Calculated properties

Q: What does r2SCAN give for orthorhombic La₂AuZn₃ intermetallic [Pmm2]?
A: The formation energy is -0.5 eV atom⁻¹.

Task: estimate the r2SCAN result for cubic BaSr₃Cu intermetallic [Pm3̄m].
Answer: imaginary part of the interband dielectric function at 3 eV 4.3 and imaginary part of the interband dielectric function at 5 eV 1.4

Q: What does r2SCAN+U give for orthorhombic strontium chromium fluoride (SrCrF₅) [P2₁2₁2₁]?
A: The hull distance is 0.0 meV atom⁻¹ and the density is 4.20 g/cm3.

Q: What does r2SCAN give for monoclinic Ca₃LaIr intermetallic [C2/m]?
A: The principal EFG component Vzz at the La site is 12.2 ×10²¹ V/m², the EFG asymmetry parameter η at the La site is 0.52, the modulus of the lanthanum nuclear quadrupole coupling e²Qq/h is 60.5 MHz and the frequency of the uppermost La NQR line is 12.6 MHz.